{"compound": "Ba₂IrO₄", "space_group": "#123", "system": "point defect S_O, 1 out of 16", "method": "TASK", "remark": "not the ground state", "net spin moment of the cell [μB]": 12, "largest spin moment on one atom [μB]": 1.756}
{"compound": "Cd₆S₅Se", "space_group": "#1", "system": "point defect As_S (site 2 of 3), 1 out of 15", "method": "EV93", "net spin moment of the cell [μB]": 0.998, "largest spin moment on one atom [μB]": 0.282}